Computed values

BaIrGeO6 [P312], +1% biaxial strain in the (0001) plane
functional: rSCAN
magnetization M: 0.00 μB per atom